compound; space group; case; experimental value; theory; remark; result
SnSe2; -; sheet, under +0.5% of biaxial strain in its plane; -; GGA-PBE; -; ionisation energy 6.10 eV
hexagonal YNi₄B; #191; -; -; TPSS; doubtful: it includes the strain energy of another functional's geometry; heat of formation -0.47 eV atom⁻¹
orthorhombic InGaTe₂; #23; -; -; GGA-PBE; -; heat of formation -0.26 eV atom⁻¹
Ta2ZnS4; P-3m1; -; -; PBE+D3(BJ); -; "lattice constant a 3.361 angstrom; unit-cell edge length c 12.06 angstrom; ρ_calc 7.818 g/cm3; average nearest-neighbor distance 2.474 angstrom; average layer-to-layer distance 12.06 angstrom"
rhombohedral Pt₃SSe₅; #146; -; -; r²SCAN+D3(BJ); -; "lattice constant a 6.404 angstrom; unit-cell edge length c 15.71 angstrom"
Ti5Ge3; P63/mcm; -; a = 7.552, c = 5.234 Å (Mn5Si3 type (D8_8), X-ray diffraction); GGA-PBEsol; -; "lattice constant a 7.500 angstrom; unit-cell edge length c 5.151 angstrom"
rhombohedral InGaO₃(0001) surface; #148; d_slab = 4.8 Å; -; WC; -; electron affinity 4.05 eV
orthorhombic ZrSiC₂; #26; -; -; GGA-PBE; -; D(E) averaged from about 0.4 eV below to about 0.4 eV above EF 0.060 states/eV per atom
Ir4In5Ga3; P-43m; Cd substituting for Ga, 1 in 6; -; GGA-PBEsol; -; substitution energy 0.60 eV
MoSi3C4; Cm; neutral Si-on-C antisite (site 8 of 8), 32-atom cell, from the pure elements; -; r²SCAN; doubtful: it includes the strain energy of another functional's geometry; E_form 3.32 eV
monoclinic W₄S₃Te₅; #6; -; -; r²SCAN+D3(BJ); -; "lattice constant a 6.005 angstrom; cell parameter along the b axis 3.357 angstrom; unit-cell edge length c 14.29 angstrom; β (conventional cell) 95.06 °"
tetragonal SnGeO₄(1 0 0) surface; #119; d_slab = 3.9 Å; -; r²SCAN; -; "average nearest-neighbor distance 1.860 angstrom; slab thickness d between the centres of the outermost atoms 2.514 angstrom; closest atom–atom distance 1.774 angstrom"